[CCSD(T)//ωB97X-D3(BJ)] the gas-phase ion-pair formation e⁻ + ScO(OH) → Sc(OH)⁺ + O⁻ + e⁻ (remark: not checked against measurements): thermochemical onset at 0 K = 11.72 eV
[r2SCAN + T-matrix and Boltzmann transport] m-zirconium oxide, Sn dopant on a Zr site, N_defect = 1E+20 cm-3, zero defect charge (remark: this method missed its lab check; the host's anharmonic force constants fit less well than usual): ⟨τ_ph-def⁻¹⟩ at 1.5 THz = 1.9 ns⁻¹, ⟨τ_ph-def⁻¹⟩ at 2 THz = 8.3 ns⁻¹, ⟨τ_ph-def⁻¹⟩ at 3 THz = 61 ns⁻¹, ⟨τ_ph-def⁻¹⟩ at 4 THz = 36 ns⁻¹, ⟨τ_ph-def⁻¹⟩ at 6 THz = 25 ns⁻¹, ⟨τ_ph-def⁻¹⟩ at 8 THz = 42 ns⁻¹
[r2SCAN with semicore states] amorphous InGaZnO4 of low density (4.75 g/cm³), O atom (bonded to 2 Ga and 1 Zn at 1.85 to 1.91 Å), defect-free, quenched sample 2 (remark: such values missed their lab check; a learned potential made the glass): ¹⁷O QCC (C_Q) = 5.54 MHz
[scalar-relativistic r2SCAN] free pair of neutral yttrium atoms, lowest-energy state found, zero impact parameter, as a function of c.m. collision energy (remark: not checked against measurements): r_min(E = 1 eV) = 2.098 Å, r_min(E = 3 eV) = 1.955 Å, r_min(E = 10 eV) = 1.726 Å, r_min(E = 30 eV) = 1.470 Å, r_min(E = 100 eV) = 1.175 Å, r_min(E = 300 eV) = 0.909 Å
[vdW-DF2] Si(CH3)3N(CH3)2(ads) on clean Mo(110), molecularly adsorbed at 0.89 per nm² (remark: the same calculation in r2SCAN+rVV10 missed its lab check; at best metastable, as a reacted form is lower in r2SCAN+rVV10): binding energy to the surface (negative if bound) = -0.65 eV
[DFT-PBEsol] Al vacancy on Al/Y-terminated C15 Al2Y(110), most stable termination, unreconstructed (remark: the same calculation in r2SCAN missed its lab check on pure metals' adatoms; its lowest form is Y vacancy plus Y on Al's site; this ideal face wouldn't be stable in equilibrium): migration energy E_m for motion along [-110] = 0.96 eV, E_f + E_m, diffusion ∥ [-110], stoichiometric, 300 °C = 1.63 eV, energy of the saddle point for diffusion in the [-110] direction with respect to the unreconstructed defect = 0.76 eV
[RPBE//rev-vdW-DF2] the reaction Ru(dmbd)(CO)3* + O* → Ru(dmbd)(CO)2* + CO2* on Ru(10-11), dmbd: 2,3-dimethylbutadiene (remark: this method puts whole depositions too far uphill): reaction energy with each species adsorbed separately = 0.54 eV
[DFT-HSE06] rhombohedral germanium(II) telluride, H dopant on a Te site (remark: spin-orbit coupling matters here, and is left out; a charge may not be stable; a less sure level; this method missed its lab check): transition level ε(+1/-1) measured from the VBM = 0.04 eV, transition level ε(+1/-1) measured down from the CBM = 0.69 eV
[r2SCAN+rVV10] isolated Al adatom on Cl-terminated Si(100)-(2×1) (one Cl per dimer atom) (remark: a lower site between the capping atoms may have been missed; may depend on the cell and k-mesh): adatom–Cl bond length (shortest) at the lowest-barrier diffusion transition state = 2.50 Å, height above the topmost atom of the clean surface at the saddle point of the lowest-barrier hop = 1.56 Å, abs(m_s) of the adatom from Hirshfeld partitioning, saddle point of the lowest-barrier hop = 0.00 Bohr magnetons
[ωB97M-V//ωB97X-D3(BJ)] the gas-phase dissociation Si(NMe2)2(NEtMe)⁺ → Si(NMe2)2⁺ + NEtMe (remark: not checked against measurements): dissociation energy D_0 = 4.68 eV
[r2SCAN+rVV10//rev-vdW-DF2] the reaction AlHCl2* → AlCl2* + H* on W(110) (remark: this method puts whole depositions too far uphill; a pose with a barely broken bond is lower): reaction energy with each species adsorbed separately = 0.11 eV
[DD-RSH-CAM] zinc-blende GaP (F-43m), H on P's site: transition level ε(+2/0) measured from the VBM = 0.79 eV, transition level ε(+2/0) measured down from the CBM = 1.52 eV
[HSE06 on r2SCAN+rVV10 geometries] 180° DW on (010) in o-HfO2 (Pca21), no reversal of the tetragonal pattern, polar layers displaced by half a cell, a strained 0% and b strained -1.5% in the plane normal to the polar axis (remark: not checked against measurements): calculated E_g (of a single domain, on the supercell's k-mesh) = 6.1 eV, calculated E_g (with the walls, on the supercell's k-mesh) = 6.0 eV, valence band edge relative to the single-domain value = 0.08 eV, CBO relative to a single domain = 0.00 eV
[r2SCAN+rVV10] α-SnO (P4/nmm), C on O's site: number of singly occupied orbitals in the -1 charge state = 1, number of singly occupied orbitals in the -2 charge state = 0.0, local magnetic moment on the C atom in charge state -1, within its PAW sphere = 0.09 Bohr magnetons
[PBE0-D3(BJ)/SMD//B3LYP-D4] oxidation by aqueous H2O2 of the Si–Si bond in silicon modeled as a SiH2(OH)–SiH2F cluster, stepwise oxidative pathway, 1 M etchant, 3 added explicit waters (remark: this method missed its lab check): Gibbs free energy barrier at 25 °C (largest rise from the reactants or any preceding minimum) = 51.7 kJ mol⁻¹, log10 of the pseudo-first-order Eyring rate constant per bond in s⁻¹ at 25 °C and 1 mol/L etchant = 3.7
[rev-vdW-DF2] substitutional Ti on the Mo site with an adjacent H adatom in freestanding single-layer 2H-MoSe2 (remark: the same atoms are lower as another defect; a lower bound, as the guest's own compounds aren't counted; not checked against measurements): formation energy of the uncharged defect under molybdenum-rich conditions, with titanium from hexagonal close-packed titanium and hydrogen from H2 gas = 0.19 eV, formation energy of the uncharged defect under selenium-rich conditions, with titanium from hexagonal close-packed titanium and hydrogen from H2 gas = -1.65 eV